r2SCAN+rVV10 predicts that Ta_5/TaC(100) (clean surface) (no reaction with the surface) (remark: this method missed its lab check) has an energy of the heaped or upright form less the flat-lying form of -0.04 eV.
PBEsol on r2SCAN geometries predicts that Mn on Zn's site at the I1 stacking fault on (0001) in ZnO in P63mc (charge 0) (remark: not checked against measurements) has a ΔE_seg (site adjacent to the fault plane, nearest position, negative = segregation favored) of -0.017 eV.
DFT-HSE06 predicts that the Ga vacancy next to a H interstitial defect in wurtzite GaN (most stable configuration of each charge state) (remark: the spin is unsure; not checked against measurements) has an acceptor ionization energy (0/1−) of 1.32 eV, a pressure dependence of the (0/-1) level above EV, d(ET − EV)/dP of -5 meV/GPa and a d(EC − ET)/dp, 0/-1 level of 43 meV/GPa.
r2SCAN molecular dynamics predicts that the recoil ejection of SiF from the surface of Si(111), with one H on each top Si atom, then modified (H replaced by F: 2.6 per nm²) (kick along the outward normal to the group SiF as a whole, which has 3 Si-Si bonds to the surface and whose Si lies 1.62 Å below the highest atom, 1.15 nm² cell at 0 K, one trajectory after a recoil of 7.678 eV) has a sum of the sphere-projected local magnetic moments on the SiF at 10.3 fs of 0.00 μB, a sum of the sphere-projected local magnetic moments on the SiF at 20.8 fs of 0.00 μB, a sum of the sphere-projected local magnetic moments on the SiF at 34.3 fs of 0.19 μB, a sum of the sphere-projected local magnetic moments on the SiF at 52.3 fs of 0.09 μB, a sum of the sphere-projected local magnetic moments on the SiF at 74.8 fs of 0.13 μB and a sum of the sphere-projected local magnetic moments on the SiF at 107.8 fs of 0.22 μB.
r2SCAN+rVV10 gives atomic N adsorbed on TiN(111), with a full layer of NH in the places of the next N (coverage 1.08 per nm²) (remark: not checked against measurements; an idealized termination; a bond of the surface opens) an adsorption energy (negative if bound) of -3.37 eV and a ΔE_ads relative to ½ N2(g) of 1.42 eV.
LAK on r2SCAN geometries predicts that an O atom (bonded to 1 In, 1 Ga and 2 Zn; 3.90 Å from the defect) at an O vacancy holding one H (charge -1; as H on metal; the missing O was bonded to 3 Ga; nearest metals Ga at 1.9 Å, Ga at 2.4 Å, Ga at 2.5 Å, Ga at 2.7 Å and Zn at 3.4 Å) in a-InGaZnO4 cooled at a rate of 3 × 10¹² K/s (remark: such values missed their lab check; a learned potential made the glass; it may ionize in a larger cell; metals trap two of the electrons, and in HSE06 such forms are almost never as stable as charge +1) has a ¹⁷O QCC (C_Q) of -2.42 MHz.
ωB97M-V//PBE0-D3(BJ) predicts that the gas-phase reaction V(NtBu)(NH2)3 → V(NtBu)(NH2)2 + NH2 (remark: not checked against measurements; unsure, as CCSD(T) disagrees) has a bond dissociation enthalpy (BDE) at 298 K of 294.8 kJ mol⁻¹, a ΔG (298 K, 1 bar) of 242 kJ mol⁻¹, a ΔG (500 K, 1 bar) of 206 kJ mol⁻¹ and a ΔG (700 K, 1 bar) of 171 kJ mol⁻¹.
PBE0-D3(BJ)//ωB97X-D3(BJ) gives the gas-phase dissociative ionization e⁻ + CH2FO → HCOF⁺ + H + 2 e⁻ (parent molecule: fluoromethoxy radical) (remark: not checked against measurements) a minimum energy thermochemically required for the reaction at 0 K of 12.66 eV.
DFT-PBEsol predicts that interstitial Fe in zinc-blende GaAs in F-43m (charge +1, 3 unpaired electrons) (remark: rough, as an atom is too loosely held to be harmonic; sensitive to a small gap between the defect's levels) has a force constant k of the Fe–Ga stretch (2 nearest Ga atoms) of 2.7 eV/Å², a Fe–Ga stretching force constant for the 3rd nearest Ga atom of 2.7 eV/Å², a Fe–Ga stretching force constant for the 4th nearest Ga atom of 2.8 eV/Å², a force constant k of the Fe–As stretch (2 nearest As atoms) of 0.5 eV/Å², a Fe–As stretching force constant for the 3rd nearest As atom of 0.7 eV/Å² and a k_stretch(Fe–As) for the 4th–6th nearest As of 0.6 eV/Å².
transition-state theory on rev-vdW-DF2//r2SCAN+rVV10 gives the reaction HexSH → C6H13S* + H* (HexSH = hexanethiol) on clean Ru(0001) (1.01 nm² supercell, gas pressure 10 Pa) (remark: this method missed its lab check on sticking probabilities; an upper limit; no saddle was found) a log10 of the reactive uptake coefficient at 250 °C of 0.0.
DFT-r2SCAN predicts that V_O near the a-Al2O3/a-SiO2 interface (at a depth of 4.5 Å in amorphous SiO2 from interface 2, 2-fold coordinated by Si) (remark: one site in one model; not converged with the cell's size; the same calculation in HSE06 missed its lab check) has a spacing of the (q/q−1) and (q+1/q) charge transition levels, U_eff = ε(q/q−1) − ε(q+1/q), at q = +1 of 0.08 eV.
DFT-HSE06 gives Ge incorporated on the As sublattice in monoclinic As2Te3 (4i lattice site, nearest-neighbour shell of 6 Te atoms, mean separation 2.87 Å) a nearest-neighbor Ge-Te distance (charge state +1) of 2.56 Å, a Ge dopant offset from the lattice site at q = +1 of 0.93 Å, a nearest-neighbor Ge-Te distance (charge state 0) of 2.75 Å, a Ge dopant offset from the lattice site at q = 0 of 0.02 Å, a nearest-neighbor Ge-Te distance (charge state -1) of 2.81 Å and a Ge dopant offset from the lattice site at q = -1 of 0.08 Å.
DFT-r2SCAN gives a Ga atom (bonded to 4 O; 3.58 Å from the defect) at interstitial H (charge +1; as a hydroxyl; nearest metals Ga at 2.4 Å, In at 2.6 Å, Ga at 2.9 Å, In at 3.0 Å and In at 3.2 Å) in a-In-Ga-O (cation ratio In:Ga = 1:1) (remark: not checked against measurements; a learned potential made the glass; without the cell's charged background, about 0.2 eV higher per unit of positive charge; with the core hole its sign may differ) a ΔEB(Ga 1s, initial state) with respect to the pristine-film Ga average of 0.04 eV and a Ga 1s binding energy shift in the initial-state approximation, relative to the same atom without the defect of 0.07 eV.
harmonic transition-state theory on rev-vdW-DF2 predicts that the reaction NH3* + I* → NH2* + HI* on Al-terminated γ-TiAl(110) (remark: this method missed its lab check on barriers; only an estimate, as no saddle converged) has a log10 of the site-normalized backward rate constant in s⁻¹ at unit coverages, 300 °C of 8.2.
rev-vdW-DF2 gives gaseous Ga(C3H9OP)Cl3 (C3H9OP has SMILES CP(C)(C)=O) (from the crystal with space group Cc, 2 formula units per primitive cell) a magnitude of the molecular dipole of 10.49 D, a harmonic wavenumber of the lowest-frequency vibrational mode of 39 cm⁻¹, a ⟨Ga–Cl⟩ of 2.172 Å and a ⟨Ga–O⟩ of 1.940 Å.
r2SCAN + T-matrix and Boltzmann transport gives Zr incorporated on the Mg sublattice in rock-salt MgO (+2 charge state, excluding phonon scattering by free carriers) (remark: this method missed its lab check on dopants that give free carriers; the defect's scattering is probably a little low) a defect concentration for a 10% reduction in lattice thermal conductivity at 300 K of 2.4e+19 per cm³ and a defect concentration for a 50% reduction in lattice thermal conductivity at 300 K of 3.9e+20 per cm³.
r2SCAN+rVV10 predicts that pseudomorphic Ta on Pt(100) (1 monolayer) has a surface work function of 5.07 eV, a minimum first-layer–substrate Pt distance of 2.76 Å, a QTAIM (Bader) charge per atom of the first layer of 0.64 e, a top-layer spin magnetic moment per atom (Hirshfeld, absolute value) of 0.00 μB and an Ed − EF of the surface layer of 0.71 eV.
transition-state theory on r2SCAN+rVV10 predicts that the reaction [C2H3O2]* + MoCl5 → Cl* + [C2H3O2]MoCl4 at a full inhibitor layer of acetic acid (bound by AcOH + NH2* → C2H3O2* + NH3; 4.3 per nm²), less one molecule per cell, on non-crystalline Si3N4 with 4.3 surface NH2 and 4.3 surface NH per square nanometer (1.16 nm² supercell, gas pressure 10 Pa) (remark: not checked against measurements; its edge-sharing tetrahedra may be unusually reactive; its electronic state is in doubt; one patch of a glass that a learned potential made; the slab has a lower form; with estimated vibrations) has a log10 of the net rate per site in s⁻¹ at 250 °C, ignoring competing reactions of -12.4, a log10 of the net rate per site in s⁻¹ at 400 °C, ignoring competing reactions of -10.1 and a log10 of the net rate per site in s⁻¹ at 550 °C, ignoring competing reactions of -8.6.
r2SCAN+rVV10 predicts that a polar o-phase (Pca21) ZrO2 (001) film with 6 layers of metal ions and vacuum on both sides (spontaneous polarization along c, positive termination takes up 1 OH⁻ and negative termination 1 H⁺, both per 27 Å²) (remark: not checked against measurements) has an effective coordination number (ECN) in cation layer 1, counting from the positively polarised face of 5.5, an effective coordination number (ECN) in cation layer 2, counting from the positively polarised face of 6.8, an effective coordination number (ECN) in cation layer 3, counting from the positively polarised face of 6.7, an effective coordination number (ECN) in cation layer 4, counting from the positively polarised face of 6.8, an effective coordination number (ECN) in cation layer 5, counting from the positively polarised face of 6.6 and an effective coordination number (ECN) in cation layer 6, counting from the positively polarised face of 5.7.
LAK on r2SCAN geometries predicts that interstitial H (charge 0; as H on metal; nearest metals Zn at 1.7 Å, Ga at 2.1 Å, Ga at 2.6 Å, Ga at 2.7 Å and Ga at 3.1 Å) in a-InGaZnO (In:Ga:Zn = 1:4:1) (remark: not checked against measurements; a learned potential made the glass; this form is never the stable one in HSE06) has a standard deviation of the full EPR spectrum due to In, Ga and H hyperfine splittings of 18.4 mT, a standard deviation of the complete electron paramagnetic resonance line shape from hyperfine coupling to all indium, gallium and hydrogen nuclei but the single largest contributor of 4.3 mT and a fractional spin participation ratio in a supercell of approximately 170 atoms of 0.034.
DFT-HSE06 gives a N interstitial defect in HfZrO4 in #2 (ordered alloy) (remark: a lower state may be missing; the guest may have taken a host atom's site; the host's gap may be too narrow; this method missed its lab check) a charge-state transition level (1−/3−) referenced to the VBM of 3.65 eV and a charge-state transition level (1−/3−) under the CBM of 1.80 eV.
r2SCAN + T-matrix and Boltzmann transport predicts that Cu incorporated on the In sublattice in bixbyite In2O3 (S6 site of the In sublattice, net charge +2, 1x10^20 defects per cm^3, ignoring scattering by free electrons and holes) (remark: this method missed its lab check on dopants that give free carriers; the defect's scattering is probably a little low; sensitive to a small gap between the defect's levels) has a phonon thermal conductivity at 300 K with defect-induced force-constant changes but no mass difference of 12.2 W/(m K).
DD-PBE0 predicts that Cl at an interstitial site in amorphous Ga-Zn oxide (Ga:Zn = 1:2 at. ratio) (at a site where it rests at charge -1 as a chloride ion, with Cl bonded to Zn at 2.23 Å, Zn at 2.55 Å, Zn at 2.76 Å, Zn at 2.85 Å, Fermi level at the conduction band minimum, against ½Cl2) (remark: a learned potential made the glass; not checked against measurements; one site in one model) has a formation energy of the defect in the -1 charge state of -0.99 eV.
r2SCAN+rVV10 gives the reaction MoOCl4 → MoOCl3* + Cl* at a full inhibitor layer of 3-hexyne (bound by hexyne → C6H9* + ½ H2; 3.3 per nm²), less one molecule per cell, on clean Mo(110) (surface cell area 1.54 nm²) (remark: not checked against measurements; other bonds change too) a reaction energy before product desorption, relative to the separated reactants of -6.16 eV.
DFT-HSE06 gives nonstoichiometric wurtzite-type Zn0.67Mg0.33O in which 6.25% of the oxygen positions are left empty and uncompensated (σ = 0, single SQS configuration, Zn32Mg16O45) (remark: this method missed its lab check) a calculated Eg (counting any defect levels) of 3.22 eV.
scalar-relativistic r2SCAN gives the Cd + Te system (two neutral atoms in free space) (sign convention: + for a positive Te end, state: lowest found) a permanent dipole moment (PDM) at R = 2.4 Å of -4.83 D and a permanent dipole moment (PDM) at R = 2.6 Å of -5.18 D.
DFT-r2SCAN gives an In atom (with a share of the trapped electrons; neighbours O at 2.13, 2.15, 2.19 and 2.31 Å; nearest metal Zn at 2.72 Å; 4.12 Å from the defect) at interstitial H (charge -1; as a hydroxyl; nearest metals Zn at 2.5 Å, In at 2.6 Å, Zn at 2.6 Å, Zn at 2.9 Å and Zn at 3.0 Å) in a-InGaZnO (In:Ga:Zn = 1:1:2) (remark: not checked against measurements; a learned potential made the glass; it may ionize in a larger cell; metals trap two of the electrons, and in HSE06 such forms are almost never as stable as charge +1; includes a lasting rearrangement of the glass; without the cell's charged background, about 0.2 eV higher per unit of positive charge; with the core hole its sign may differ) a ΔEB(In 1s, initial state) with respect to the pristine-film In average of -0.08 eV and an In 1s binding energy shift in the initial-state approximation, relative to the same atom without the defect of 0.01 eV.
r2SCAN+rVV10 gives the etch step *AlCl + *O + HF(g) + HF(g) → *AlCl-F + *O-H + HF(g) (HF splitting its H-F bond over AlCl and O, with a second HF as the proton's relay) on chlorinated α-Al2O3(0001) surface with 5.1 terminal Cl/nm² and 5.1 bridging OH/nm² (cell area 1.37 nm²) a highest occupied level of the slab relative to the vacuum level before reaction of -8.77 eV, a vacuum-referenced lowest unoccupied eigenvalue of the slab prior to the step of -2.81 eV, a highest occupied energy level of the slab relative to vacuum after the reaction step and removal of any gaseous product of -8.73 eV and a slab LUMO energy vs. vacuum after reaction, with any gas-phase product removed of -2.90 eV.
CCSD(T)//ωB97X-D3(BJ) predicts that the gas-phase ion-pair formation e⁻ + MnOBr2 → MnBr2⁺ + O⁻ + e⁻ (remark: not checked against measurements; some of this molecule's thresholds have a large triples correction; spin-contaminated) has a minimum energy thermochemically required for the reaction at 0 K of 11.42 eV.
PBEsol ΔSCF on HSE06 geometries gives the mean line of the regular Si atoms inside the amorphous SiO2 in a stack of amorphous SiO2 on amorphous InGaZnO4 (remark: one small model of the interface) a Si 2p BE vs. amorphous InGaZnO4 VBM (calibrated to one measured line) of 101.21 eV.
r2SCAN with HSE06 band edges predicts that a F interstitial defect in cubic Y2O3 (atoms exchanged with reservoirs of the pure elements) (remark: a lower state may be missing; not checked against measurements) has a formation energy for EF in the middle of the band gap of -3.68 eV and an energetically most favorable charge state, Fermi level halfway between VBM and CBM of -1 e.
rev-vdW-DF2//r2SCAN+rVV10 predicts that the reaction Ga* + 3 F* + 2 HNMe2(g) → Ga vacancy + GaF(NMe2)2(g) + 2 HF(g) at a top Ga atom (originally bonded to 3 F and 2 O) on fluorinated β-Ga2O3(010), with 11.6 F per nm² (1.37 nm² cell) (remark: r2SCAN+rVV10 missed its lab check on which materials etch; the surface is metastable, as it has a lower form) has an energy change of the overall reaction per etched atom of 4.66 eV.